formula	case	method	remark	distance of the departing oxygen atom from the attacked titanium atom [Å]	Ti···N separation of the attacked centre and the guest molecule's N [Å]	interatomic distance between the reacting molecule's N and the migrating H [Å]	distance d(O–H) between the leaving and transferred atoms [Å]
a-TiSi2O6	reaction Ti-O + NH3 → Ti-NH2 + H-O of one molecule with one Ti-O bond, post-reaction structure for one scissile bond (1.82 Å, chosen for a low TS), attacked Ti center bound to 4 O, leaving-group O to 2 Ti at 131° to the scissile bond	r2SCAN+rVV10	a learned potential made the glass; other bonds change too	3.67	1.97	3.55	0.97